{"formula": "a-InGaZnO4 model prepared by cooling at 270 K/ps", "case": "In atom (bonded to 6 O; to 5 O without the defect; 3.98 Å from the defect) at an O vacancy (charge +2; the missing O was bonded to 2 Ga and 1 Zn; nearest metals Ga at 2.1 Å, Ga at 2.7 Å, Zn at 2.7 Å, Ga at 3.4 Å and Zn at 3.9 Å)", "xc": "LAK on r2SCAN geometries", "remark": "such values missed their lab check, which had only other elements; a learned potential made the glass", "¹¹⁵In quadrupole coupling C_Q (eQV_zz/h) [MHz]": -230}